{"formula": "rhombohedral AlIn3O6", "sg": "R-3", "case": "12% unlike-species pairs, R3 ordering", "xc": "MACE-MPA-0 (machine-learned potential)", "average volume per atom [Å³/atom]": 12.1}
{"formula": "monoclinic AgLiNa6S4", "sg": "C2/m", "xc": "GGA-PBE", "average volume per atom [Å³/atom]": 23.7}
{"formula": "rhombohedral ZnGaInO4", "sg": "R3m", "case": "uniaxial strain ε = +1.6% along [11-20]", "xc": "PET-MAD-S 1.6+D3(BJ) (machine-learned potential)", "average volume per atom [Å³/atom]": 11.6}
{"formula": "monoclinic Nb4AsP3", "sg": "C2", "xc": "SevenNet-0 (machine-learned potential)", "average volume per atom [Å³/atom]": 16.7}
{"formula": "orthorhombic SnSiO4", "sg": "Cmmm", "case": "-4.5% (100) biaxial strain", "xc": "MACE-MPA-0 (machine-learned potential)", "average volume per atom [Å³/atom]": 9.5}
{"formula": "tetragonal SnSi9", "sg": "I-4m2", "case": "uniaxial strain ε = +0.5% along [001]", "xc": "GGA-PBEsol", "average volume per atom [Å³/atom]": 21.3}
{"formula": "orthorhombic W3Ti2", "sg": "Fmmm", "case": "-0.75% (010) biaxial strain", "xc": "PET-MAD-S 1.6 (machine-learned potential)", "average volume per atom [Å³/atom]": 16.0}
{"formula": "orthorhombic Ga2Tl2SeTe3", "sg": "Fmm2", "case": "+1% (100) biaxial strain", "xc": "DFT-LDA", "average volume per atom [Å³/atom]": 28.4}
{"formula": "HfMoO5", "sg": "Pm", "xc": "GGA-PBE", "average volume per atom [Å³/atom]": 13.9}
{"formula": "monoclinic ZnMgO2", "sg": "Cm", "case": "uniaxial strain ε = -1.5% along [100]", "xc": "DFT-LDA", "average volume per atom [Å³/atom]": 11.6}
{"formula": "GaAl2As3", "sg": "Imm2", "xc": "r²SCAN+rVV10", "average volume per atom [Å³/atom]": 22.7}
{"formula": "cubic FeMgBaH6", "sg": "F-43m", "xc": "SevenNet-0 (machine-learned potential)", "average volume per atom [Å³/atom]": 10.8}